Simulation summary

crystal & space group & method & cell parameter a [Å] & lattice parameter c [Å] \\
\hline
ScZr$_2$Fe & P4mm & r2SCAN meta-GGA & 3.179 & 7.749 \\